{"compound": "tetragonal silver orthosilicate", "space_group": "P4_2/n, no. 86", "method": "r²SCAN", "electron Fröhlich parameter αe": 1.52, "stabilisation energy of the electron polaron [meV]": 54, "polaronic electron mass [m_e]": 1.1, "hole Fröhlich coupling constant": 1.87, "binding energy of the hole polaron [meV]": 67, "effective mass of the hole polaron [m_e]": 1.8}